First-principles data

| Formula | Symmetry | Case | Functional | Remark | Result |
|---|---|---|---|---|---|
| L12 CdPt$_{3}$ | - | indium-on-cadmium substitution (In$_{Cd}$), site fraction 1/8 | DFT (PBEsol) | - | ΔE$_{sub}$ -0.74 eV |
| vanadium molybdenum rhenium sulfide V$_{2}$MoReS$_{8}$ | - | freestanding sheet | rev-vdW-DF2 | - | vacuum work function 5.96 eV |
| copper indium aluminum oxide Cu$_{3}$In$_{2}$AlO$_{6}$ | #12 | - | DFT (PBEsol) | - | Debye temperature from elastic constants 403.3 K |
| BPC$_{2}$ | #17 | (110) surface plane, 14.3 Å thick layer | RPBE | - | ionisation energy 4.94 eV |
| niobium tungsten molybdenum sulfide NbW$_{2}$MoS$_{8}$ | #156 | indium-on-tungsten substitution (In$_{W}$) (site 1 of 2), site fraction 1/6 | DFT-LDA | doubtful: it includes the strain energy of another functional's geometry | ΔE$_{sub}$ 4.87 eV |
| hexagonal Na2ThF6 | P-62m | - | r2SCANh | - | computed largest energy gap near the Fermi level 8.606 eV; computed E$_{LUMO}$ − E$_{HOMO}$ 8.606 eV |
| lithium molybdenum carbide LiMoC$_{2}$ | #166 | (11$\bar{2}$0) surface plane, 9.2 Å thick layer | r2SCAN+rVV10 | doubtful: it includes the strain energy of another functional's geometry | surface energy 1.29 J/m^2 |
| hexagonal graphite (carbon) | - | neutral carbon vacancy (V$_{C}$) (site 1 of 2), cell size N$_{atoms}$ = 36 | DFT-LDA | doubtful: the moment doesn't fit the electron count, so bands are partly filled on this k-mesh | total spin magnetic moment of the cell 0.748 μB; largest local spin magnetic moment μ$_{spin}$ 0.083 μB |